B$_4$NAs$_3$ (Pmm2) by PET-MAD-S 1.6+D3(BJ) (machine-learned potential) => mean atomic volume 11.4 Å³/atom
Pd$_3$Cu$_3$Sn$_2$ intermetallic (Pmm2) by SevenNet-l3i5 (machine-learned potential) => mean atomic volume 15.6 Å³/atom
TiIr3O8 (C2/m), at 5 GPa by GGA-PBEsol => mean atomic volume 10.3 Å³/atom
Sr$_2$BiTaO$_6$ (strontium bismuth tantalum oxide) (P2$_1$/c) by MACE-MPA-0 (machine-learned potential) => mean atomic volume 15.2 Å³/atom
Pt8GeSi7 (Pm), +1.2% biaxial strain in the (001) plane by SevenNet-0 (machine-learned potential) => mean atomic volume 15.7 Å³/atom
TaNbO5 (Pmm2) by MACE-MPA-0 (machine-learned potential) (remark: doubtful) => mean atomic volume 13.0 Å³/atom
YScN$_2$ (yttrium scandium nitride) (Cm) by DFT-LDA => mean atomic volume 12.4 Å³/atom
ordered MgS$_{0.25}$Se$_{0.75}$ (R3m) by MACE-MPA-0 (machine-learned potential) => mean atomic volume 26.2 Å³/atom
CaZnPF (P$\bar{6}$m2), under 6 GPa by GGA-PBEsol => mean atomic volume 20.7 Å³/atom
Na2MgCrF7 (Imma) by PBE+U => mean atomic volume 12.9 Å³/atom
Ag$_2$Ni$_3$P (silver nickel phosphide) (R$\bar{3}$m) by GGA-PBE => mean atomic volume 13.2 Å³/atom
Ag2NiSn (Fm-3m), at 6 GPa by r2SCAN+rVV10 => mean atomic volume 15.8 Å³/atom